According to PBEsol on r2SCAN geometries, dissolved Ti in Mo3Al in Pm-3n (chemical potentials bounded by the elemental phases or spontaneous vacancy formation, competing compounds not considered) (remark: the same calculation in r2SCAN missed its lab check; this route is in doubt) has an equilibrium activation energy of diffusion by Mo vacancies, from its most stable site (Mo-rich) of 6.76 eV and an equilibrium activation energy of diffusion by Mo vacancies, from its most stable site (Al-rich) of 6.44 eV. At the optB86b-vdW on r2SCAN geometries level, dissolved Hf in MoC in P-6m2 (rich limits set by the pure elements or spontaneous vacancies, ignoring other compounds) (remark: the same calculation in r2SCAN missed its lab check) shows an equilibrium activation energy of diffusion by Mo vacancies, from its most stable site (Mo-rich) of 8.75 eV and an equilibrium activation energy of diffusion by Mo vacancies, from its most stable site (C-rich) of 8.30 eV.